DFT results

optB88-vdW predicts that AgN₂Te (P1̄, No. 2) has a bulk modulus of 8 GPa.
SevenNet-0 (machine-learned potential) predicts that ordered Hf₀.₅Ti₀.₅Ni₃ (Cmmm, No. 65) has a bulk modulus of 191 GPa.
GGA-PBEsol predicts that AgAsS (Pnma, No. 62) has a bulk modulus of 58 GPa.
MACE-MPA-0 (machine-learned potential) gives O₄SbY (I4₁/amd, No. 141) a bulk modulus of 117 GPa.